Computed values

Compound & Space group & Case & Theory & Remark & Result \\
\hline
tetragonal Ba3Ca & P4/mmm & neutral Ba-on-Ca antisite, 32-atom cell, Ca-rich growth conditions & PBEsol & - & defect formation energy -0.09 eV \\
monoclinic zirconium ditelluride & C2/m & substitutional Bi on the Te site, substituted fraction x = 1/24 & rVV10 & - & density of states within about 0.4 eV of the Fermi level 0.382 states/eV per atom \\
monoclinic Ni3Si4(010) & C2/m & 9.0 Å slab & HSE06 & - & density of states within about 0.2 eV of the Fermi level 0.320 states/eV per atom \\
monoclinic Rb4RhO4 & C2/m & - & M06-SX & - & net moment 0.33 μB per atom \\
tetragonal SrCo2GeP & I4mm & - & r2SCAN & - & volume 17.1 Å³ per atom \\
orthorhombic IrCoNiAl3(010) & Amm2 & 8.2 Å slab & v2-sregTM & doubtful & work function 4.92 eV \\
orthorhombic Sn3Ge3N8 & Imm2 & - & HLE16 & - & mean electron mass 0.14 electron masses \\
PtNi3Al4 & I4/mmm & neutral Ni vacancy (next to 8 Al, 5 Ni and 1 Pt), 32-atom cell, from the pure elements & PBEsol & - & defect formation energy 1.12 eV \\
orthorhombic HfPtSi2(010) & Pmn21 & 11.4 Å slab & r2SCAN & - & mean distance to the nearest neighbour 2.494 Å; distance between the film's outermost nuclei 10.65 Å; shortest distance between two atoms 2.349 Å \\
TaNbCrRu & P4mm & - & PBEsol & - & elastic Debye temperature 383.6 K \\
orthorhombic AgCo2GaF8 & Cmmm & neutral Ga-on-Co antisite, 24-atom host supercell & PBEsol & not the ground state; doubtful & calculated widest gap near the Fermi level 0.702 eV \\
orthorhombic ytterbium(II) bromide(010) & Pbcn & 8.1 Å slab & HSE06 & - & ionization potential 5.57 eV \\
tetragonal YFe2GeP & I4mm & substitutional As on the P site, substituted fraction x = 1/5 & r2SCAN & - & lattice constant a 3.917 Å; lattice constant c 9.696 Å; mean distance from the doped site to its 4 nearest neighbours 2.281 Å; change in volume per atom 1.297 % \\
tetragonal Ga2S2Te & I41md & substitutional Se on the Te site, substituted fraction x = 1/6 & HSE06 & - & calculated widest gap near the Fermi level 3.005 eV; calculated gap between filled and empty levels 3.005 eV \\
tetragonal CeTiGe & I4/mmm & - & r2SCAN & doubtful & volume 22.9 Å³ per atom \\
tetragonal NaMg2AlSe4 & I-42m & - & PBEsol & without LO-TO splitting & top optical phonon 360 cm⁻¹ \\